diniobium nitride (P-31m), beryllium replacing niobium, chemical-potential range limited by precipitation of the pure elements or by vacancies forming spontaneously, without other compounds as competing phases by PBEsol on r²SCAN geometries (remark: not checked against measurements) → solution energy of Be under Nb-rich conditions, relative to bulk Be 2.41 eV, solution energy of Be under N-rich conditions, relative to bulk Be 0.80 eV
ruthenium oxide (P4_2/mnm), V_Ru–Cl complex, Cl coordinated by 1 O, vacancy formation energy included, Cl referenced to Cl2 gas and removed Ru to elemental Ru by r²SCAN (remark: not checked against measurements; run without spin, though r2SCAN would give the crystal moments) → dissolution energy neglecting zero-point vibrations 5.74 eV, ZPE-corrected solution energy 5.78 eV
molybdenum phosphide (P-6m2), V_Mo–O complex, O coordinated by 2 Mo and 4 P, vacancy formation energy included, O from H2O releasing H2, removed Mo referenced to elemental Mo by PBEsol on rescaled r²SCAN geometries (remark: not checked against measurements) → dissolution energy neglecting zero-point vibrations 4.25 eV, solution energy including r2SCAN zero-point energy 4.02 eV
extra Co atom in low-density amorphous SiO2, charge state 0, averaged over the lowest-energy site in each cell by r²SCAN+rVV10 on r²SCAN geometries (remark: not checked against measurements; the glass is a bond-switching model) → solution energy with respect to elemental bulk Co 3.46 eV, E_sol vs. isolated Co atom -1.43 eV
TiAl3 (I4/mmm), P trapped at a vacancy of Al, the lowest of the inequivalent Al sites, P next to 4 Ti and 8 Al, including the vacancy's formation, P taken from P2 gas, removed Al referred to the pure element by RPBE on rescaled r²SCAN geometries (remark: not checked against measurements) → dissolution energy neglecting zero-point vibrations -1.06 eV, solution energy including r2SCAN zero-point energy -1.04 eV
Ti2AlC (P6_3/mmc), tungsten replacing aluminum by r²SCAN (remark: not checked against measurements) → solution energy of W relative to bulk W and bulk Al 2.51 eV
Ti2AlN (P6_3/mmc), V_N–B complex, B neighboring 6 Ti, incl. N vacancy formation, μ_B from B2H6 with H2 as product, μ_N from pure N by r²SCAN (remark: not checked against measurements) → dissolution energy neglecting zero-point vibrations 3.10 eV, ZPE-corrected solution energy 2.78 eV
hafnium monocarbide (Fm-3m), molybdenum replacing hafnium by PBEsol on r²SCAN geometries (remark: not checked against measurements) → solution energy of Mo relative to bulk Mo and bulk Hf 2.00 eV
zirconium mononitride (Fm-3m), beryllium replacing nitrogen by optB86b-vdW on r²SCAN geometries (remark: not checked against measurements) → defect formation energy of dissolved Be, chemical potentials set by bulk Be and N2 4.96 eV
titanium disilicide (Cmcm), iron replacing titanium, chemical-potential range limited by precipitation of the pure elements or by vacancies forming spontaneously, without other compounds as competing phases by PBEsol on r²SCAN geometries (remark: not checked against measurements) → solution energy of Fe under Ti-rich conditions, relative to bulk Fe 2.45 eV, solution energy of Fe under Si-rich conditions, relative to bulk Fe 0.44 eV
amorphous-phase GeSe2, one Xe atom, guest in the most stable position of one cell, its centre 3.24 Å from the nearest atom of the empty glass, nearest guest–host pair Xe–Se at 3.78 Å by r²SCAN+rVV10 (remark: not checked against measurements; a learned potential made the glass) → incorporation energy relative to the isolated gas species (negative if bound) -0.17 eV, ZPE correction to the solution energy 0.01 eV
niobium mononitride (P-6m2), V_N–O complex, 6 Nb and 2 N around O, counting N vacancy formation relative to pure N, O supplied by H2O with loss of H2 by r²SCAN (remark: not checked against measurements) → dissolution energy neglecting zero-point vibrations 1.10 eV, ZPE-corrected solution energy 0.88 eV